First-principles data

| Formula | System | Theory | Remark | Result |
|---|---|---|---|---|
| amorphous InGaZnO4 | O atom (bonded to 2 In and 1 Ga; 2.71 Å from the defect) at an O vacancy holding two H (charge 0; as two H on metals; the missing O was bonded to 2 Ga and 1 Zn; nearest metals Ga at 1.7 Å, Ga at 1.9 Å, Zn at 2.0 Å, Zn at 3.8 Å and In at 3.9 Å) | r²SCAN | not checked against measurements; a learned potential made the glass; with the core hole its sign may differ | O 1s binding energy shift without final-state effects, relative to the O average in the defect-free film -0.01 eV; initial-state ΔBE(O 1s) vs. the same atom without the defect 0.11 eV |
| Al(acac)Cl* → AlCl* + acac* on the Al/Rh-terminated RhAl(110) surface | acac: acetylacetonate | rev-vdW-DF2 | this method puts whole depositions too far uphill | energy change of the surface reaction, each species adsorbed on its own 0.89 eV |
| the reactant complex of the gas-phase abstraction CuCl + H → Cu + HCl | doublet | ωB97X-D3(BJ) | - | length of the Cu–Cl bond that is cleaved in the reaction 2.13 Å; MBO(Cu–Cl) for the bond broken during the reaction 0.93; r_H–Cl (bond formed during the reaction) 3.61 Å; hydrogen-chlorine bond order from Mayer analysis for the bond that the reaction forms 0.05 |
| freestanding ZrO$_2$ membrane with (110) faces and 8 cation layers, derived from the polar oIII polymorph (Pca2_1) | polar c axis, coverage of 1 HCl per 37 Å² on each face | r2SCAN+rVV10 | not checked against measurements | mean bond distance for surface chlorine with 1 nearest-neighbour cation 2.44 Å; average partial charge (Bader) on surface Cl attached to 1 cation -0.69 e; ⟨M–O⟩ bond length of 3-coordinated surface O atoms 2.11 Å; average Bader charge of 3-fold coordinated surface O -1.30 e; average metal–OH bond length of surface μ_2-OH 2.20 Å; mean Bader charge of surface μ_2-OH -0.71 e |
| shorted PbTiO$_3$-based FeCAP (P4mm phase, (001) orientation) with Pt(001) electrodes | 17 cation planes thick, ending in TiO2, at -3% biaxial strain, fcc Pt strained to fit the film, abrupt single-domain model, planes counted from the interface that the polarization points away from | r2SCAN+rVV10 | not checked against measurements | mean cation Bader charge q$_{Bader}$ in cation plane 7 2.26 e; mean cation Bader charge q$_{Bader}$ in cation plane 8 1.42 e; mean cation Bader charge q$_{Bader}$ in cation plane 9 2.26 e; mean cation Bader charge q$_{Bader}$ in cation plane 10 1.42 e; mean cation Bader charge q$_{Bader}$ in cation plane 11 2.26 e; mean cation Bader charge q$_{Bader}$ in cation plane 12 1.42 e |
| zinc-blende InAs | B atom occupying an As lattice site (BAs) | HSE06 | a further charge may be stable; this method missed its lab check | maximum stable charge state, q$_{max}$ 0.00 e |
| amorphous HfO2 with 6.7 OH per nm² | reaction O-H* + HfCp(NMe2)3 → O-Hf(C5H5)(NMe2)2* + HNMe2 (HfCp(NMe2)3 = (cyclopentadienyl)tris(dimethylamido)hafnium) at a full inhibitor layer of acetylacetone (enol) (bound by Hacac + OH* → C5H7O2* + H2O; 3.3 per nm²), less one molecule per cell,, 1.19 nm² cell, gas at 10 Pa | transition-state theory on ωB97M-V//r2SCAN+rVV10 | not checked against measurements; a surface atom is drawn up, over an unknown barrier; an unconfirmed saddle; one patch of a glass that a learned potential made; with estimated vibrations | Arrhenius activation energy of the reaction from the adsorbed state at 250 °C 1.58 eV; log10 of the surface reaction rate constant relative to the adsorbed state, k in s⁻¹, T = 250 °C -4.6; log10 of the back-reaction rate constant in s⁻¹ at 250 °C 9.8; log10 of the reaction probability at 250 °C -16.8 |
| reaction Ru(Me-amd)* + O* → Ru* + CH3NC(CH3)(O)NCH3* on Ru(0001) | Me-amd: N,N'-dimethylacetamidinate | harmonic transition-state theory on RPBE//rev-vdW-DF2 | the saddle is only one stage's, and another may be higher; DFT didn't follow the whole path | log10 of the forward rate coefficient in s⁻¹ per surface site at 200 °C, for unit coverages of the reactants -13.0; log10 of the forward rate coefficient in s⁻¹ per surface site at 300 °C, for unit coverages of the reactants -8.7; log10 of the forward rate coefficient in s⁻¹ per surface site at 400 °C, for unit coverages of the reactants -5.6; log₁₀(k_−1/s⁻¹), reverse step, per site with θ = 1 for each reacting adsorbate, T = 300 °C 2.2 |
| one Al adatom on Si(111):Cl (one Cl on each surface Si) | - | PBEsol | the same calculation in r2SCAN+rVV10 missed its lab check on barriers | minimum activation energy for surface diffusion by hopping 0.185 eV |
| unsupported (010) thin film of β-phase (C2/m) Ga$_2$O$_3$ with a thickness of 10 cation layers | indexing cell 12.2 Å × 3.0 Å × 5.8 Å, H$_2$O uptake of 2 per 69 Å² per side | r2SCAN+rVV10 | not checked against measurements | tensile (+) or compressive (−) surface stress along the cell's 5.81 Å axis 0.30 N/m; surface stress perpendicular to the 5.81 Å cell edge (tensile positive) 1.18 N/m; magnitude of the shear component of the surface stress along the 5.81 Å axis 0.03 N/m |
| amorphous MoO3 with 4.1 OH per nm² (a model of molybdenum's native oxide) | bis(acetylacetonato)dioxomolybdenum adsorbed, 1.46 nm² cell | r2SCAN+rVV10 | one patch of a glass that a learned potential made | shortest distance from the molecule's O to the surface's H 1.57 Å; largest Mo-O bond stretch on adsorption 4 %; net Bader charge of the adsorbed molecule 0.12 e |
| gas-phase ion-pair formation e⁻ + SiH2(OSiMe3) → SiH2⁻ + OSiMe3⁺ (rearranged) + e⁻ | - | CCSD(T)//ωB97X-D3(BJ) | not checked against measurements | E$_{th}$ (thermochemical, 0 K) 9.47 eV |
| pristine Cu(111) | ordered monolayer of the thiol C12H23F3S (R-SH → RS* + ½ H2, R = 12,12,12-trifluorododecyl), coverage 3.04 molecules nm⁻², 1 per surface cell | BEEF-vdW on rev-vdW-DF2 geometries | not checked against measurements | work function of the bare surface 4.98 eV |
| gas-phase reaction Al(Me-amd)(CH3)2 → Al(Me-amd)(CH3) + CH3 | Me-amd: N,N'-dimethylacetamidinate | ωB97M-V//PBE0-D3(BJ) | not checked against measurements | Δ$_r$H(298 K) 370.6 kJ/mol |
| substitutional F at the O site in a-InGaZnO with In:Ga:Zn = 1:2:1 | mean over 3 sites with 1 In + 1 Ga + 1 Zn around the defect's anion, Fermi level at the conduction band minimum, against ½F2 and ½O2 | HSE06 | a learned potential made the glass; not checked against measurements | energy required to form the defect in charge state +1 -0.58 eV |
| fragmentation of an isolated GeH(NH$_2$) molecule into GeH⁻ and NH$_2$ upon electron attachment | - | CCSD(T)//ωB97X-D3(BJ) | not checked against measurements | E$_{th}$ (thermochemical, 0 K) 2.61 eV |
| Ru adatom on Os$_2$Al$_3$-structured Ru$_2$Al$_3$(112) with mixed Al–Ru termination | most stable termination, unreconstructed | RPBE | not checked against measurements; uses lower magnetic states in which it wasn't relaxed; this ideal face wouldn't be stable in equilibrium | effective formation energy (stoichiometric bulk reference, 300 °C) 0.95 eV |
| Ir(111)-(2×2) with 0.25 ML of O in fcc sites | Cl atom (bonded to Cl) of intact adsorbed Cl2, adsorbate coverage of 0.98 per nm² | PBEsol ΔSCF on r2SCAN+rVV10 geometries | at best metastable, as a reacted form is lower | Cl 2p3/2 XPS peak position on a Fermi-referenced binding-energy scale calibrated with one measured line 196.19 eV |
| the gas-phase reaction AlF3(py) → AlF3 + pyridine | py: pyridine | ωB97M-V//PBE0-D3(BJ) | this method missed its lab check | DH_298 (bond dissociation enthalpy) 179.0 kJ/mol; Gibbs free energy of reaction at 298 K and 1 bar 134 kJ/mol; Gibbs free energy of reaction at 500 K and 1 bar 102 kJ/mol; Gibbs free energy of reaction at 700 K and 1 bar 70 kJ/mol |
| reaction C2* → 2 C* on Ni-terminated δ-Ni2Si(100) (axes b < a < c) | - | r2SCAN+rVV10//rev-vdW-DF2 | not checked against measurements | energy change of the surface reaction, each species adsorbed on its own 0.98 eV |
| TiNF$_2$(ads) → TiNF(ads) + F(ads) on TiN(100) with mixed N/Ti termination | - | optB88-vdW//rev-vdW-DF2 | the same calculation in rev-vdW-DF2 missed its lab check | energy barrier for the surface reaction from the adsorbed initial state 2.02 eV |
| wurtzite GaN alloyed with Nd at 4.17% of the cation sites | fully relaxed, single Ga$_{46}$Nd$_2$N$_{48}$ SQS | r2SCAN+rVV10 | not checked against measurements | longitudinal wave velocity along the c axis at constant electric displacement 7.78 km/s |
| the gas-phase dissociation La(OH)2 → La(OH) + OH | - | ωB97M-V//ωB97X-D3(BJ) | not checked against measurements | BDE(0 K) 5.12 eV |
| CH$_2$CH on the Al/Sc-terminated (111) surface of Al$_3$Sc | - | r2SCAN+rVV10//rev-vdW-DF2 | the same calculation in rev-vdW-DF2 missed its lab check | energy of formation from CH$_4$(g) and H$_2$(g) 2.19 eV |